Simulation summary

PBEsol + Landauer transport gives Zn substituting for Al at the Σ5 (210)[001] symmetric tilt grain boundary in L12 Al3Sc (0.89 solutes per nm² of boundary) (remark: the same calculation in r2SCAN missed its lab check on pure metals' clean boundaries; may not be converged) a solute-induced increase in specific grain boundary resistance of 0.12 fΩ m², an areal resistance of 1.60 fΩ m², a mean electron reflection probability of 48.0 % and an areal Landauer conductance of 0.3008 ×10¹⁵ S/m².

PBEsol + Landauer transport predicts that B at a symmetric tilt GB (Σ11, GB plane (113), rotation axis [1-10]) in Mo (bcc) (interstitial solute, areal density 3.04 nm⁻²) (remark: the same calculation in r2SCAN missed its lab check on pure metals' clean boundaries; may not be converged) has a solute-induced increase in specific grain boundary resistance of 0.062 fΩ m², an areal resistance of 0.879 fΩ m², a mean electron reflection probability of 52.5 % and an areal Landauer conductance of 0.5975 ×10¹⁵ S/m².

LAK + Landauer transport predicts that Ag at the symmetric Σ11 (332)[1-10] tilt GB in face-centered cubic Cu (on Cu sites, solute coverage 0.83 atoms/nm²) (remark: the same calculation in r2SCAN missed its lab check on pure metals' clean boundaries; may not be converged) has a solute-induced increase in specific grain boundary resistance of 0.002 fΩ m², an areal resistance of 0.189 fΩ m², a mean electron reflection probability of 17.5 % and an areal Landauer conductance of 0.9244 ×10¹⁵ S/m².

LAK + Landauer transport gives C at the Σ3(112)[1-10] symmetric tilt GB in fcc Rh (interstitial solute, areal density 1.41 nm⁻²) (remark: the same calculation in r2SCAN missed its lab check on pure metals' clean boundaries; may not be converged) a solute-induced increase in specific grain boundary resistance of 0.006 fΩ m², an areal resistance of 0.353 fΩ m², a mean electron reflection probability of 45.2 % and an areal Landauer conductance of 1.279 ×10¹⁵ S/m².

PBEsol + Landauer transport predicts that interstitial O at the asymmetric 77° grain boundary (9 -5 -4 -3)/(-3 8 -5 -7) in hcp Ru (site ranked 22 of 116 from the most stable by a learned potential, 1.09 solute atoms per nm²) (remark: the same calculation in r2SCAN missed its lab check on pure metals' clean boundaries) has a solute-induced increase in specific grain boundary resistance of 0.062 fΩ m², an areal resistance of 0.768 fΩ m², a mean electron reflection probability for incidence from the (9 -5 -4 -3) grain of 53.2 %, a mean electron reflection probability for incidence from the (-3 8 -5 -7) grain of 56.6 % and an areal Landauer conductance of 0.7145 ×10¹⁵ S/m².

PBEsol + Landauer transport gives the copper-containing Σ = 3 (111)[1-10] symmetrical tilt (coherent twin) boundary in face-centred cubic Ir (on Ir sites, solute coverage 1.3 atoms/nm²) (remark: the same calculation in r2SCAN missed its lab check on pure metals' clean boundaries; may not be converged) a solute-induced increase in specific grain boundary resistance of 0.0967 fΩ m², an areal resistance of 0.193 fΩ m², a mean electron reflection probability of 27.0 % and an areal Landauer conductance of 1.399 ×10¹⁵ S/m².

r2SCAN + Landauer transport predicts that S substituting for Al at the Σ5 (310)[001] symmetric tilt grain boundary in CsCl-type RuAl (3.55 solute atoms per nm²) (remark: this method missed its lab check on pure metals' clean boundaries; may not be converged) has a solute-induced increase in specific grain boundary resistance of 0.13 fΩ m², an areal resistance of 2.52 fΩ m², a mean electron reflection probability of 76.7 % and an areal Landauer conductance of 0.3045 ×10¹⁵ S/m².

LAK + Landauer transport gives Ni on the Si sublattice at the (011) twin in C54 TiSi2 (solute density 0.88 per nm², axis labels chosen so that a < b < c) (remark: the same calculation in r2SCAN missed its lab check on pure metals' clean boundaries; may not be converged) a solute-induced increase in specific grain boundary resistance of 0.306 fΩ m², an areal resistance of 1.12 fΩ m², a mean electron reflection probability of 40.8 % and an areal Landauer conductance of 0.3643 ×10¹⁵ S/m².

LAK + Landauer transport gives aluminum substituted for nickel at the (110) twin boundary in MnP-structured NiSi (1.47 solutes per nm² of boundary) (remark: the same calculation in r2SCAN missed its lab check on pure metals' clean boundaries; may not be converged) a solute-induced increase in specific grain boundary resistance of 0.040 fΩ m², an areal resistance of 1.23 fΩ m², a mean electron reflection probability of 42.4 % and an areal Landauer conductance of 0.3453 ×10¹⁵ S/m².

r2SCAN + Landauer transport gives carbon incorporated interstitially at the asymmetric Σ75 (3 -4 0)/(2 -11 10) interface between CsCl-type NiAl grains misoriented by 52.2° (stability rank 98 (of 108 sites, from the most stable down) by ML interatomic potential, 0.81 solute atoms per nm² of area) (remark: this method missed its lab check on pure metals' clean boundaries; may depend on the cell's size; may not be converged) a solute-induced increase in specific grain boundary resistance of 0.127 fΩ m², an areal resistance of 0.849 fΩ m², a mean electron reflection probability for incidence from the (3 -4 0) grain of 46.4 %, a mean electron reflection probability for incidence from the (2 -11 10) grain of 46.9 % and an areal Landauer conductance of 0.5496 ×10¹⁵ S/m².

LAK + Landauer transport predicts that substitutional P on Si sites at the Σ11 (113)[1-10] STGB in fluorite CoSi2 (1.07 solutes per nm² of boundary) (remark: the same calculation in r2SCAN missed its lab check on pure metals' clean boundaries; may not be converged) has a solute-induced increase in specific grain boundary resistance of 0.17 fΩ m², an areal resistance of 2.23 fΩ m², a mean electron reflection probability of 63.9 % and an areal Landauer conductance of 0.2864 ×10¹⁵ S/m².